formula & symmetry & case & method & remark & result \\
\hline
monoclinic ferric arsenate (FeAsO4) & C2 & - & GGA-PBEsol & - & net spin moment 0.00 μB/atom \\
hexagonal ZrTaCSn & P63mc & - & BLYP & doubtful: it includes the strain energy of another functional's geometry & configurational energy (P-3m1 ordering taken as zero) 5.157 meV per atom \\
tetragonal potassium cobalt fluoride (KCoF3) & P4/mmm & uniaxial [001] strain of +1.5% & SevenNet-l3i5 (machine-learned potential) & - & energy difference ΔE with respect to the unstrained lattice 0.891 meV per atom; axial stress under uniaxial loading (tensile positive) 1.344 GPa \\
monoclinic Co3Ni3Cu & Cm & - & EAM (force field) & without LO-TO splitting & highest Γ-point phonon frequency 307 cm⁻¹ \\